Calculations on originally adsorbate-free β-Si3N4(10-10) with 4.5 × 10¹⁴ N atoms/cm² each replaced by 3 Br (surface unit cell of 1.32 nm²) with r2SCAN+rVV10 (remark: a rebuilt layer, which a real surface needn't reach) yield a no. of broken back bonds (whole cell) of 18.